Compound & Space group & Theory & Result \\
\hline
CrH3O3 & R-3 & r²SCAN+U & Cr 3d PDOS per atom integrated over occupied states 4.0; Cr 3d-band center vs. VBM (occupied states) -2.15 eV; O 2p PDOS per atom integrated over occupied states 5.0; O 2p-band center vs. VBM (occupied states) -4.02 eV; H 1s PDOS per atom integrated over occupied states 0.3; H 1s-band center vs. VBM (occupied states) -6.52 eV \\
anti-bixbyite Mg3P2 & - & DFT-r2SCAN & P 3p PDOS per atom integrated over occupied states 5.1; P 3p-band center vs. VBM (occupied states) -1.65 eV \\
Cu5In2Sr & Immm & DFT-r2SCAN & Cu 3d PDOS per atom integrated over occupied states 9.8; occupied Cu 3d band centre relative to E_F -2.98 eV; In 5s PDOS per atom integrated over occupied states 1.5; occupied In 5s band centre relative to E_F -5.42 eV; In 5p PDOS per atom integrated over occupied states 2.5; occupied In 5p band centre relative to E_F -2.57 eV \\
Sr7Al4Si9 & Fmm2 & DFT-r2SCAN & Al 3p PDOS per atom integrated over occupied states 2.4; occupied Al 3p band centre relative to E_F -3.65 eV; Si 3p PDOS per atom integrated over occupied states 3.4; occupied Si 3p band centre relative to E_F -2.82 eV \\
Ag6CoF12 & P-1 & r²SCAN+U & Ag 4d PDOS per atom integrated over occupied states 9.6; occupied Ag 4d band centre relative to E_F -2.03 eV; Co 3d PDOS per atom integrated over occupied states 6.6; occupied Co 3d band centre relative to E_F -5.80 eV; F 2p PDOS per atom integrated over occupied states 5.7; occupied F 2p band centre relative to E_F -4.20 eV \\
C14 Laves phase Mn2Pr & - & DFT-r2SCAN & Pr 5d PDOS per atom integrated over occupied states 2.7; occupied Pr 5d band centre relative to E_F -1.53 eV; Mn 3d PDOS per atom integrated over occupied states 5.4; occupied Mn 3d band centre relative to E_F -3.35 eV \\
CaIr4Si2 & P42/mnm & DFT-r2SCAN & Ir 5d PDOS per atom integrated over occupied states 8.1; occupied Ir 5d band centre relative to E_F -3.34 eV; Si 3p PDOS per atom integrated over occupied states 2.9; occupied Si 3p band centre relative to E_F -4.38 eV \\
Al4BaRhSi2 & P4/mmm & DFT-r2SCAN & Si 3p PDOS per atom integrated over occupied states 3.2; occupied Si 3p band centre relative to E_F -3.37 eV \\
Sc2Pt4AlGe & Amm2 & DFT-r2SCAN & Sc 3d PDOS per atom integrated over occupied states 1.8; occupied Sc 3d band centre relative to E_F -2.56 eV; Pt 5d PDOS per atom integrated over occupied states 9.0; occupied Pt 5d band centre relative to E_F -3.65 eV; Al 3p PDOS per atom integrated over occupied states 2.3; occupied Al 3p band centre relative to E_F -3.92 eV \\
Al2LaPdZn & Imm2 & DFT-r2SCAN & Zn 3d PDOS per atom integrated over occupied states 9.9; occupied Zn 3d band centre relative to E_F -7.22 eV; Al 3p PDOS per atom integrated over occupied states 2.4; occupied Al 3p band centre relative to E_F -2.53 eV \\
Rb3Cd2ZnF9 & P-3m1 & DFT-r2SCAN & Rb 4p PDOS per atom integrated over occupied states 6.0; Rb 4p-band center vs. VBM (occupied states) -8.08 eV; Cd 4d PDOS per atom integrated over occupied states 9.9; Cd 4d-band center vs. VBM (occupied states) -5.46 eV; Zn 3d PDOS per atom integrated over occupied states 10; Zn 3d-band center vs. VBM (occupied states) -2.98 eV \\
Mg3Rh2AuIn3 & P-62m & DFT-r2SCAN & In 5p PDOS per atom integrated over occupied states 2.6; occupied In 5p band centre relative to E_F -3.21 eV \\